First-principles data

According to r²SCAN, MgAg<sub>6</sub>Al<sub>2</sub> (space group C2/c) has a first-neighbor distance r(Ag–Al) of 2.69 Å and a first-neighbor distance r(Mg–Ag) of 2.80 Å.
At the r2SCAN+rVV10 level, NaAg<sub>2</sub>HfF<sub>8</sub> (space group P2/m) shows a first-neighbor distance r(Hf–F) of 1.99 Å, a first-neighbor distance r(Ag–F) of 2.16 Å and a first-neighbor distance r(Na–F) of 2.18 Å.
According to r²SCAN, BaMgPdAu (space group R3m) has a first-neighbor distance r(Mg–Pd) of 2.71 Å, a first-neighbor distance r(Mg–Au) of 2.75 Å and a first-neighbor distance r(Ba–Pd) of 3.33 Å.
According to r²SCAN, Zr<sub>3</sub>Co<sub>2</sub>RhGa<sub>3</sub> (space group P-62m) has a first-neighbor distance r(Rh–Ga) of 2.56 Å, a first-neighbor distance r(Co–Ga) of 2.58 Å and a first-neighbor distance r(Zr–Co) of 2.72 Å.
At the r2SCAN+U level, KCe(SO<sub>4</sub>)<sub>2</sub>·H<sub>2</sub>O (space group P2<sub>1</sub>/c) shows a first-neighbor distance r(H–O) of 0.98 Å, a first-neighbor distance r(S–O) of 1.47 Å, a first-neighbor distance r(Ce–O) of 2.44 Å and a first-neighbor distance r(K–O) of 2.79 Å.
At the r²SCAN level, HfNi2Pt (space group P4/mmm) shows a first-neighbor distance r(Hf–Ni) of 2.68 Å and a first-neighbor distance r(Ni–Pt) of 2.68 Å.
At the r²SCAN level, Sr3Zn3Si2 (space group Cmcm) shows a first-neighbor distance r(Zn–Si) of 2.46 Å, a first-neighbor distance r(Sr–Zn) of 3.14 Å and a first-neighbor distance r(Sr–Si) of 3.24 Å.
According to r²SCAN, Ni<sub>11</sub>In<sub>5</sub> (space group P2/m) has a first-neighbor distance r(Ni–In) of 2.54 Å and a Ni–Ni nearest-neighbor distance of 2.56 Å.
At the r²SCAN level, Pd<sub>12</sub>Cu<sub>6</sub>Bi (space group R-3) shows a Pd–Pd nearest-neighbor distance of 2.64 Å, a first-neighbor distance r(Pd–Cu) of 2.65 Å and a first-neighbor distance r(Pd–Bi) of 2.80 Å.
At the r²SCAN level, K<sub>3</sub>DyHo<sub>2</sub>O<sub>6</sub> (space group C2/m) shows a first-neighbor distance r(Ho–O) of 2.29 Å, a first-neighbor distance r(Dy–O) of 2.30 Å and a first-neighbor distance r(K–O) of 2.77 Å.
According to r²SCAN, CaLa<sub>2</sub>O<sub>4</sub> (space group Fd-3m) has a first-neighbor distance r(Ca–O) of 2.37 Å and a first-neighbor distance r(La–O) of 2.44 Å.
According to r²SCAN, Sr<sub>2</sub>CoN<sub>2</sub> (space group C2/m) has a first-neighbor distance r(Co–N) of 1.81 Å and a first-neighbor distance r(Sr–N) of 2.50 Å.